Calculated properties

With r2SCAN+rVV10 with HSE06 band edges, we obtain for a PbZrO3(001) (Pbam)/InGaP2(100) (P-4m2) [zincblende (110)] heterostructure a VBM of PbZrO3 relative to InGaP2 of -1.88 eV and a CBM of PbZrO3 relative to InGaP2 of -0.131 eV.